Simulation summary

α-cristobalite SiO2(101) with a surface fluorine density of 4.9 nm⁻², etch step (*O)SiF3 + HF(g) → *OH + SiF4(g) (HF breaking the last Si-O back bond; once the site has reacted with 2 HF), in-plane cell area of 1.63 nm²; r2SCAN+rVV10 (remark: charges from the smooth valence density); q_Bader(reacting Si) at the TS 3.29 e; q_Bader(reacting O) at the TS -1.56 e; q_Bader(reacting F) at the TS -0.79 e; q_Bader(reacting H) at the TS 0.70 e
(0001) surface of β-Si3N4 terminated by NH2 (6.0 nm⁻²) and NH (6.0 nm⁻²), etch step (*N)2(*NH)Si(SH) + HF(g) + H2O(g) → (*N)2(*NH)SiF + H2O(g) + H2S(g) (HF replacing SH, with H2O as the proton's relay), in-plane cell area of 1.50 nm²; r2SCAN+rVV10 (remark: charges from the smooth valence density); q_Bader(reacting Si) at the TS 3.02 e; q_Bader(reacting S) at the TS 0.05 e; q_Bader(reacting F) at the TS -0.84 e; q_Bader(reacting O) at the TS -1.30 e
amorphous Si2N2O (1.7 NH2/nm², 3.4 OH/nm², 3.4 NH/nm²), reaction GeH4 → GeH3* + H* (with the H going to the surface's N or O, opening one of the surface's Si-N bonds), supercell area of 1.18 nm²; r2SCAN+rVV10 (remark: an unconfirmed saddle; one patch of a glass that a learned potential made; the slab has a lower form); Bader partial charge on the reacting Si atom in the transition-state structure 3.15 e; Bader partial charge on the reacting N atom in the transition-state structure -1.77 e; Bader partial charge on the reacting Ge atom in the transition-state structure 0.53 e; Bader partial charge on the reacting H atom in the transition-state structure 0.46 e
hydrogen-terminated 4H-SiC(0001) surface, reaction NH3(g) + H* → NH2* + H2(g) (exchange with a surface group; the two bonds swap partners) at a surface Si atom, surface supercell of 0.98 nm²; r2SCAN+rVV10; q_Bader of the reacting Si atom at the TS 2.97 e; q_Bader of the reacting N atom at the TS -1.42 e
bare W(110), reaction SiMe2(C2H4CF3)(NMe2) → SiMe2(C2H4CF3)* + NMe2* (SiMe2(C2H4CF3)(NMe2) = (dimethylamino)dimethyl(3,3,3-trifluoropropyl)silane), 1.13 nm² cell; r2SCAN+rVV10 (remark: crowded by its periodic images); Bader partial charge on the reacting Si atom in the transition-state structure 2.17 e; Bader partial charge on the reacting N atom in the transition-state structure -1.30 e
bare NiSi(010), in the setting Pnma, whose b is the shortest axis, reaction Ru(tmm)(CO)3 → Ru(tmm)(CO)2* + CO* (Ru(tmm)(CO)3 = tricarbonyl(trimethylenemethane)ruthenium) at a full inhibitor layer of (dimethylamino)trimethylsilane (bound by SiMe3(NMe2) → SiC5H14N* + ½ H2; 0.9 per nm²), 1.13 nm² cell; r2SCAN+rVV10 (remark: the slab has a lower form); Bader partial charge on the reacting Si atom in the transition-state structure 1.07 e; Bader partial charge on the reacting Ru atom in the transition-state structure 0.52 e; Bader partial charge on the reacting C atom in the transition-state structure 0.13 e
bare Ru(0001) facet, reaction Cl* + SiH3* → SiH3Cl (ligand's removal by a reducing agent's fragment; following SiH3Cl → SiH3* + Cl*; the grafted Si is bonded to three Ru of the surface), surface supercell of 1.01 nm²; r2SCAN+rVV10 (remark: other bonds change too); q_Bader of the reacting Si atom at the TS 1.43 e; q_Bader of the reacting Cl atom at the TS -0.55 e